At the rev-vdW-DF2//r2SCAN+rVV10 level, H-terminated 4H-SiC(000-1) (one H per top C) with 9.2 H per nm² replaced by F (0.98 nm^2 surface supercell) (remark: a rebuilt layer, which a real surface needn't reach; on the hexagonally stacked one of this polytype's two terraces; r2SCAN+rVV10 missed its lab check on level shifts; this coverage is unstable against its neighbours, or a lower structure was missed) shows an E_vac(modified) − E_vac(unmodified), each relative to the potential deep in the slab of 3.57 eV.
At the RPBE//r2SCAN+rVV10 level, initially bare rutile GeO2(110), after replacing 1.9 O per nm² by S (1.07 nm^2 surface supercell) (remark: sensitive to the slab's thickness) shows an E_vac(modified) − E_vac(unmodified), each relative to the potential deep in the slab of -0.02 eV.
At the RPBE//r2SCAN+rVV10 level, a rearranged form of bare monoclinic ZrO2(001), after replacing 2.8 O per nm² by 2 F each (1.07 nm² cell) shows an E_vac(modified) − E_vac(unmodified), each relative to the potential deep in the slab of 0.06 eV.
According to r2SCAN+rVV10, the hydroxylated, reconstructed SrO-terminated (001) surface of tetragonal SrTiO3, with OH bridging two Sr and lattice OH, after adsorbing 1.7 HCl per nm² (1.21 nm^2 surface supercell) (remark: a rebuilt layer, which a real surface needn't reach) has an E_vac(modified) − E_vac(unmodified), each relative to the potential deep in the slab of 0.98 eV.
At the r2SCAN+rVV10 level, Si(100)(2×1)-Br (one Br atop each dimer atom) with 5.1 F per nm² substituted for Br (1.18 nm^2 surface supercell) (remark: this method missed its lab check on level shifts) shows an E_vac(modified) − E_vac(unmodified), each relative to the potential deep in the slab of 0.50 eV.
At the RPBE//r2SCAN+rVV10 level, Ge(111), with one H on each top Ge atom, after adsorbing 2.4 HCl per nm² (1.25 nm² cell) (remark: a rebuilt layer, which a real surface needn't reach; r2SCAN+rVV10 missed its lab check on level shifts) shows an E_vac(modified) − E_vac(unmodified), each relative to the potential deep in the slab of 0.71 eV.
At the rev-vdW-DF2//r2SCAN+rVV10 level, the clean hexagonal La2O3(0001) surface after substitution of 3.3 O nm⁻² by 2 Cl each (1.20 nm^2 surface supercell) (remark: a rebuilt layer, which a real surface needn't reach) shows an E_vac(modified) − E_vac(unmodified), each relative to the potential deep in the slab of 1.54 eV.
According to rev-vdW-DF2//r2SCAN+rVV10, initially bare amorphous Al2O3, after replacing 5.4 O per nm² by 2 Cl each (1.11 nm² cell) (remark: a rebuilt layer, which a real surface needn't reach; one patch of a glass that a learned potential made) has an E_vac(modified) − E_vac(unmodified), each relative to the potential deep in the slab of 1.46 eV.
At the RPBE//r2SCAN+rVV10 level, β-phase Si3N4(10-10) with 4.5 nm⁻² NH2 and 4.5 nm⁻² NH, with 4.5 nm⁻² NH2 exchanged for Br (1.32 nm^2 surface supercell) shows an E_vac(modified) − E_vac(unmodified), each relative to the potential deep in the slab of 1.62 eV.
According to r2SCAN+rVV10, a rearranged form of amorphous SiO2 with OH, after adsorbing 5.5 HF per nm² (1.45 nm² cell) (remark: a rebuilt layer, which a real surface needn't reach; one patch of a glass that a learned potential made) has an E_vac(modified) − E_vac(unmodified), each relative to the potential deep in the slab of 0.66 eV.
At the HSE06//r2SCAN+rVV10 level, GaN(10-10), with one NH2 on each top Ga and one H on each top N, after adsorbing 2.0 HF per nm² (0.99 nm² cell) shows an E_vac(modified) − E_vac(unmodified), each relative to the potential deep in the slab of 0.27 eV.
According to r2SCAN+rVV10, initially adsorbate-free monoclinic HfO2(-111) after uptake of 5.3 HF per nm² (1.31 nm^2 surface supercell) (remark: a rebuilt layer, which a real surface needn't reach) has an E_vac(modified) − E_vac(unmodified), each relative to the potential deep in the slab of 0.06 eV.
According to rev-vdW-DF2//r2SCAN+rVV10, the hydroxylated MgO(111) surface (13.1 bridging OH per nm²) after adsorption of 8.7 HCl per nm² (0.92 nm^2 surface supercell) (remark: a rebuilt layer, which a real surface needn't reach) has an E_vac(modified) − E_vac(unmodified), each relative to the potential deep in the slab of 3.95 eV.
At the rev-vdW-DF2//r2SCAN+rVV10 level, the clean (111) surface of Cu2O following HBr adsorption to a coverage of 4.8 molecules/nm² (1.24 nm^2 surface supercell) (remark: a rebuilt layer, which a real surface needn't reach) shows an E_vac(modified) − E_vac(unmodified), each relative to the potential deep in the slab of 0.60 eV.
At the r2SCAN+rVV10 level, initially unpassivated GaAs(110) with chlorine adsorbed to an areal density of 17.7 atoms/nm² (1.35 nm^2 surface supercell) (remark: a rebuilt layer, which a real surface needn't reach; this method missed its lab check on level shifts) shows an E_vac(modified) − E_vac(unmodified), each relative to the potential deep in the slab of 1.66 eV.